Calculated properties

- bare Ru(0001), surface Ru atom (bonded to 9 Ru, and to Cl of the adsorbate; level with the adsorbate-free surface's top heavy atom; one of 11 alike) beside reacted SnCl4 (split into Sn (on Ru) and 4 × Cl (on Ru)), coverage 0.99 per nm²: r²SCAN ΔSCF on r²SCAN+rVV10 geometries (remark: its lab check passed, but had no case like this; other products may be lower) Ru 3d5/2 binding energy (referenced to the Fermi level, calibrated to one measured line) 279.74 eV, ΔBE(Ru 3d5/2) vs. the substrate peak -0.25 eV, initial-state contribution to the substrate-referenced ruthenium 3d5/2 binding-energy shift -0.20 eV, Ru 3d5/2 final-state shift vs. the substrate line -0.05 eV